[r²SCAN+rVV10] BP (boron monophosphide) in P-6m2: incompressibility = 71 GPa [observed: BP (F-43m): bulk modulus = 173 GPa]
[SevenNet-l3i5 (machine-learned potential)] ZrWN2 in P-3m1: incompressibility = 326 GPa